Task: estimate the DFT (r2SCAN) result for Cu2CrVO4 (space group P2/m).
Answer: bulk modulus 166 GPa

Task: estimate the DFT (PBEsol) result for CoBe3 (space group Pm-3m).
Answer: bulk modulus 169 GPa